compound, space group, functional, shear modulus [GPa], Young's modulus [GPa], Poisson ratio, density [g/cm³], hydrostatic bulk modulus [GPa], universal anisotropy index
Mg2RuSi2, C2/m, DFT (r2SCAN), 47.3, 123, 0.30, 4.07, 100, 0.55
orthorhombic Ti₃Mo₁₃ intermetallic, Amm2, DFT (r2SCAN), 104, 272, 0.31, 9.25, 239, 0.30
rhombohedral CaAgAu₄In₂ intermetallic, R-3m, DFT (r2SCAN), 12.0, 33.8, 0.40, 11.8, 39.4, 18
orthorhombic V₃O₅F, Pmn2₁, r²SCAN+U, 92.7, 239, 0.29, 4.53, 185, 0.67
orthorhombic AgBiPdS₃ (silver bismuth palladium sulfide), P2₁2₁2₁, DFT (r2SCAN), 13.7, 36.5, 0.33, 6.52, 29.8, 2.1
Be2Te7Cl6, Pnnm, r²SCAN+rVV10, 8.3, 22.1, 0.33, 4.24, 21.3, 1.0
triclinic C₂₂H₄₂, P-1, r²SCAN+rVV10, 6.3, 15.9, 0.26, 1.07, 10.2, 1.4
tetragonal YRu₂Zn₂B (yttrium ruthenium zinc boride), P4/mmm, DFT (r2SCAN), 70.7, 184, 0.30, 7.78, 153, 1.0
orthorhombic K₂Ni₃S₄ (potassium nickel sulfide), Fddd, DFT (r2SCAN), 12.9, 34.0, 0.32, 3.38, 26.1, 1.3
cubic Sm₃Sb₅O₁₂, I-43m, DFT (r2SCAN), 44.6, 110, 0.23, 6.35, 67.5, 0.06
hexagonal CoAuS₂ (cobalt gold sulfide), P6₃/mmc, DFT (r2SCAN), 48.1, 127, 0.32, 7.89, 109, 2.1
Ba3Zn4Si2, C2/m, DFT (r2SCAN), 24.6, 61.6, 0.25, 4.91, 41.2, 0.21